We ran r2SCAN meta-GGA on InMg3 (P63/mmc) and found that its crystallographic density D_x is 3.529 g/cm^3, its average distance from each atom to its closest neighbor is 3.137 angstrom, its a is 6.275 angstrom, its c-axis length is 5.181 angstrom and its average distance from Mg to its 12 nearest neighbors is 3.149 angstrom.

We ran r2SCAN meta-GGA on Pt2La2Si3Ge (Amm2) and found that its crystallographic density D_x is 8.562 g/cm^3, its average distance from each atom to its closest neighbor is 2.646 angstrom, its a is 4.305 angstrom, its unit-cell edge length b is 4.357 angstrom, its c-axis length is 17.06 angstrom and its average distance from Si to its 3 nearest neighbors is 2.458 angstrom.

We ran HSE06 hybrid DFT on Ga3Al2N3As2 (C2) and found that its crystallographic density D_x is 5.085 g/cm^3, its average distance from each atom to its closest neighbor is 2.030 angstrom, its a is 10.87 angstrom, its unit-cell edge length b is 4.920 angstrom, its c-axis length is 7.729 angstrom and its conventional unit-cell parameter β is 134.1 °.

We ran r2SCAN meta-GGA on Sn3Y4La2N2 (I-4m2) and found that its crystallographic density D_x is 5.756 g/cm^3, its average distance from each atom to its closest neighbor is 2.577 angstrom, its a is 4.811 angstrom, its c-axis length is 25.37 angstrom, its average La nearest-neighbor distance is 2.487 angstrom and its average Y nearest-neighbor distance is 2.334 angstrom.